Formula & Space group & Case & Functional & Mean atomic volume [Å³ per atom] \\
\hline
Pd-Au compound PdAu & R-3m & - & LDA & 15.3 \\
SnGe2N4 & R3m & - & GGA-PBEsol & 11.1 \\
CoNiF4 & P21/c & -0.75% uniaxial strain along [010] & SevenNet-l3i5 (machine-learned potential) & 11.9 \\
K2Na2V2O5 (potassium sodium vanadium oxide) & P2_1/c & - & PBE+U & 16.6 \\
ordered Ga0.75Al0.25P0.75As0.25 & Amm2 & - & PET-OMAD-S+D3(BJ) (machine-learned potential) & 20.2 \\
CuCd4As3 (copper cadmium arsenide) & P-6m2 & - & GGA-PBEsol & 21.2 \\
CrTiCN & R3m & - & PET-OMat-S (machine-learned potential) & 9.4 \\
CuMgO2 (copper magnesium oxide) & P-6m2 & - & MACE-MPA-0 (machine-learned potential) & 11.2 \\
Ni-Cu-Al compound NiCu3Al8 & C2 & - & SevenNet-0 (machine-learned potential) & 14.7 \\
K3RbNa4S4 & P-43m & - & PET-OMat-S (machine-learned potential) & 30.4 \\
CuPt-ordered GaAs0.5Sb0.5 & - & - & PET-OMat-S (machine-learned potential) & 26.9 \\
PbSi3C4 & Amm2 & Amm2 order & PET-OMAD-S (machine-learned potential) & 12.1 \\